First-principles data

formula & space group & theory & remark & result \\
\hline
Li$_{4}$Pu$_{3}$AsS$_{8}$ & R$\bar{3}$m, rhombohedral & DFT (r2SCAN) & - & electron effective mass 8.10 m0 \\
ErCuSb$_{2}$ & P4/nmm, tetragonal & DFT (r2SCAN) & - & interband contribution to ε$_{2}$ at 3 eV 20; interband contribution to ε$_{2}$ at 5 eV 8.7 \\
YRuAl & Pnma & DFT (r2SCAN) & - & average partial charge on yttrium by Bader partitioning 1.58 e; average partial charge on ruthenium by Bader partitioning -2.81 e; average partial charge on aluminum by Bader partitioning 1.23 e \\
Cs$_{3}$Rb$_{3}$CaCl$_{8}$ & R$\bar{3}$m, rhombohedral & r2SCAN+rVV10 & - & energy above hull (E$_{hull}$) 40 meV/atom; atomization energy per atom 3.56 eV/atom; D$_{calc}$ 2.77 g/cm^3 \\
LaNiCu & P$\bar{6}$m2, hexagonal & DFT (r2SCAN) & - & 5d orbital population per La atom (occupied states) 2.3; lanthanum 5d band centre (filled states only, Fermi level at zero) -2.42 eV; 4f orbital population per La atom (occupied states) 0.2; lanthanum 4f band centre (filled states only, Fermi level at zero) -1.86 eV; 3d orbital population per Ni atom (occupied states) 8.9; nickel 3d band centre (filled states only, Fermi level at zero) -1.58 eV \\
Na$_{3}$CaIn$_{3}$Cl$_{8}$ & R$\bar{3}$m, rhombohedral & r2SCAN+rVV10 & - & average partial charge on sodium by Bader partitioning 0.88 e; average partial charge on calcium by Bader partitioning 1.58 e; average partial charge on indium by Bader partitioning 0.78 e; average partial charge on chlorine by Bader partitioning -0.82 e \\
NaPb2PuO6 & R3 & hybrid DFT (HSE06) & - & computed direct gap E$_{g}$^dir 2.44 eV \\
MnFeN$_{2}$ & I$\bar{4}$2d, tetragonal & DFT (r2SCAN) & - & interband contribution to ε$_{2}$ at 3 eV 13; interband contribution to ε$_{2}$ at 5 eV 6.5 \\
La$_{4}$SiTe$_{2}$S & P2/m, monoclinic & r2SCAN+rVV10 & - & 5s orbital population per Te atom (occupied states) 1.6; tellurium 5s band centre (filled states only, Fermi level at zero) -11.81 eV; 5p orbital population per Te atom (occupied states) 4.4; tellurium 5p band centre (filled states only, Fermi level at zero) -3.52 eV; 3p orbital population per S atom (occupied states) 4.6; sulfur 3p band centre (filled states only, Fermi level at zero) -4.44 eV \\
Ag$_{15}$InGa$_{4}$ & P4/mmm, tetragonal & DFT (r2SCAN) & - & minimum Ag–Ga interatomic distance 2.88 Å; minimum Ag–In interatomic distance 2.90 Å \\
Ca$_{3}$InBi$_{2}$N & Immm, orthorhombic & hybrid DFT (HSE06) & - & computed band gap including spin-orbit coupling 0.00 eV \\
Tb$_{2}$Mn$_{3}$Si$_{5}$ & P4/mnc, tetragonal & DFT (r2SCAN) & 4f moments left out & logarithmic volume derivative of the magnetic moment 2.40; modulus of hydrostatic compression 104 GPa \\
C$_{16}$H$_{18}$BrNO$_{2}$ & P2$_{1}$, monoclinic & r2SCAN+rVV10 shifted to the HSE06 gap & - & long-wavelength refractive index 1.74; high-frequency relative permittivity 3.02; real refractive index (589 nm) 1.77; double refraction at long wavelengths 0.229; birefringence (λ = 589 nm) 0.253; V$_{d}$ 28 \\
BaLaZn$_{2}$ & P4/mmm, tetragonal & DFT (r2SCAN) & - & volume 30 Å3/atom \\
Ba$_{3}$As$_{2}$S$_{8}$ & R$\bar{3}$m, rhombohedral & hybrid DFT (HSE06) & - & computed energy band gap 1.9 eV \\
ScHf2Cu4Si4 & Immm & DFT (r2SCAN) & - & DOS at the Fermi level (SOC included) 0.32 per eV per atom; cohesive energy with SOC 5.14 eV/atom \\